orthorhombic Al₃C₂GaO₂ in Fmm2, uniaxially strained by -1.6% along [010]; DFT (PBEsol); ΔE vs. the undeformed cell 2.015 meV/atom; uniaxial stress σ (positive in tension) -3.558 GPa
RuIn3 in P42/mnm, +2.4% biaxial strain in the (110) plane, other dimensions held; DFT (PBEsol); ΔE vs. the undeformed cell 16.44 meV/atom; avg. in-plane stress (+ = tension) 4.687 GPa
rhombohedral BiBr₆CsLi₂ in R-3, (10-10) biaxial strain, ε = +1%; r²SCAN+D4; ΔE vs. the undeformed cell 0.583 meV/atom; avg. in-plane stress (+ = tension) 0.250 GPa
MgZr3N in Pmmm, -3.6% uniaxial strain along [100]; PET-OMAD-S (machine-learned potential); ΔE vs. the undeformed cell 11.97 meV/atom; uniaxial stress σ (positive in tension) -5.720 GPa
Mg2CdZn3O6 in P3m1, +1.6% biaxial strain in the (10-10) plane, other dimensions held; DFT-LDA; ΔE vs. the undeformed cell 6.779 meV/atom; avg. in-plane stress (+ = tension) 6.710 GPa
K2NiF4-type dicalcium silicate, (100) biaxial strain, ε = +1%; MACE-MPA-0 (machine-learned potential); ΔE vs. the undeformed cell 2.081 meV/atom; avg. in-plane stress (+ = tension) 2.985 GPa
Hf2PtS5Se in P3m1, -1% uniaxial strain along [1-100]; r²SCAN+D3(BJ)-ATM; ΔE vs. the undeformed cell 1.039 meV/atom; uniaxial stress σ (positive in tension) -1.523 GPa
trigonal CaMg₅P₄ in P-3m1, under biaxial strain of +2.4% in the (0001) plane, other dimensions fixed; SevenNet-l3i5+D3(BJ) (machine-learned potential); ΔE vs. the undeformed cell 11.82 meV/atom; avg. in-plane stress (+ = tension) 3.780 GPa
monoclinic Cd₂CsKPo₂S in Cm, under biaxial strain of +3.6% in the (001) plane, other dimensions fixed; DFT (PBEsol); ΔE vs. the undeformed cell 10.89 meV/atom; avg. in-plane stress (+ = tension) 1.228 GPa
orthorhombic Al₃N₄Sc in Amm2, uniaxially strained by -1.6% along [010]; r2SCAN meta-GGA; ΔE vs. the undeformed cell 2.251 meV/atom; uniaxial stress σ (positive in tension) -3.909 GPa
zinc-blende InP in F-43m, +2.4% uniaxial strain along [110]; OFR2; ΔE vs. the undeformed cell 3.743 meV/atom; uniaxial stress σ (positive in tension) 2.000 GPa
trigonal Cd₃S₂Se₄Zn₃ in P3m1, uniaxially strained by +0.8% along [1-100]; r²SCAN+D3(BJ)-ATM; ΔE vs. the undeformed cell 0.278 meV/atom; uniaxial stress σ (positive in tension) 0.460 GPa
Zr6PtSb2 in P-62m, +1.2% biaxial strain in the (11-20) plane; SevenNet-l3i5 (machine-learned potential); ΔE vs. the undeformed cell 2.173 meV/atom; avg. in-plane stress (+ = tension) 1.272 GPa
rhombohedral AlAs₃In₃P in R3m, uniaxially strained by -1.5% along [1-100]; r²SCAN+D4; ΔE vs. the undeformed cell 1.654 meV/atom; uniaxial stress σ (positive in tension) -1.346 GPa
monoclinic bismuth sulfobromide (BiSBr) in P2₁/m, (100) biaxial strain, ε = +1.6%; DFT-LDA; ΔE vs. the undeformed cell 1.627 meV/atom; avg. in-plane stress (+ = tension) 0.582 GPa
kesterite copper zinc germanium sulfide in I-4, (110) biaxial strain, ε = -3%; r2SCAN meta-GGA; ΔE vs. the undeformed cell 16.85 meV/atom; avg. in-plane stress (+ = tension) -4.932 GPa
rocksalt strontium selenide in Fm-3m, under biaxial strain of -3.6% in the (001) plane, other dimensions fixed; AM05; ΔE vs. the undeformed cell 31.71 meV/atom; avg. in-plane stress (+ = tension) -5.264 GPa
monoclinic CdCu₂O₈V₂Zn in C2/m, (001) biaxial strain, ε = +1.5%; DFT (PBEsol); ΔE vs. the undeformed cell 2.435 meV/atom; avg. in-plane stress (+ = tension) 2.242 GPa
La3SnO in Pm-3m, +0.8% biaxial strain in the (001) plane; SevenNet-0 (machine-learned potential); ΔE vs. the undeformed cell 0.868 meV/atom; avg. in-plane stress (+ = tension) 0.662 GPa
rhombohedral HgMgO₂ in R-3m, uniaxially strained by -1% along [1-100]; SCAN+rVV10; ΔE vs. the undeformed cell 0.644 meV/atom; uniaxial stress σ (positive in tension) -1.387 GPa
CuAgGeS2Te in Cm, +1.5% biaxial strain in the (010) plane; DFT (PBEsol); ΔE vs. the undeformed cell 3.481 meV/atom; avg. in-plane stress (+ = tension) 1.672 GPa
ZnTe in P6422, +2.4% biaxial strain in the (11-20) plane, other dimensions held; WC; ΔE vs. the undeformed cell 13.10 meV/atom; avg. in-plane stress (+ = tension) 3.359 GPa
trigonal CdMgSSe in P3m1, (0001) biaxial strain, ε = +1%; DFT (PBEsol); ΔE vs. the undeformed cell 1.311 meV/atom; avg. in-plane stress (+ = tension) 0.822 GPa
monoclinic Be₂F₅Rb in C2, +3% shear, axes [010] and [100]; PET-MAD-S 1.6+D3(BJ) (machine-learned potential); ΔE vs. the undeformed cell 0.722 meV/atom; shear stress σs 0.605 GPa
trigonal GaIn₂SeTe₂ in P-3m1, (11-20) biaxial strain, ε = +3%; HSEsol; ΔE vs. the undeformed cell 12.03 meV/atom; avg. in-plane stress (+ = tension) 2.486 GPa
tetragonal NaRbS in P4/nmm, uniaxially strained by +1% along [001]; PBEsol+D3(BJ); ΔE vs. the undeformed cell 0.198 meV/atom; uniaxial stress σ (positive in tension) 0.296 GPa
trigonal BaCa₂O₂SrTe₂ in P3m1, (0001) biaxial strain, ε = +2.4%; r²SCAN+D4; ΔE vs. the undeformed cell 5.460 meV/atom; avg. in-plane stress (+ = tension) 1.195 GPa
trigonal Bi₂CaO₆ in P-31m, (0001) biaxial strain, ε = +1%; MACE-MPA-0 (machine-learned potential); ΔE vs. the undeformed cell 2.143 meV/atom; avg. in-plane stress (+ = tension) 2.201 GPa
VFeF6 in R-3, +2% biaxial strain in the (0001) plane, other dimensions held; HSE12 (remark: doubtful: the cell's symmetry or starting geometry may have kept it from a lower structure); ΔE vs. the undeformed cell 6.867 meV/atom; avg. in-plane stress (+ = tension) -3.028 GPa
orthorhombic cesium nitrate (CsNO₃) in Pmmn, under biaxial strain of +2% in the (100) plane, other dimensions fixed; DFT (PBEsol); ΔE vs. the undeformed cell 2.096 meV/atom; avg. in-plane stress (+ = tension) 0.889 GPa
NTi₂Zn MAX phase, uniaxially strained by +1.2% along [1-100]; MACE-MPA-0 (machine-learned potential); ΔE vs. the undeformed cell 1.252 meV/atom; uniaxial stress σ (positive in tension) 2.498 GPa
orthorhombic BaO₄Sr in Cmmm, under biaxial strain of +1% in the (100) plane, other dimensions fixed; DFT (PBEsol); ΔE vs. the undeformed cell 1.334 meV/atom; avg. in-plane stress (+ = tension) 1.809 GPa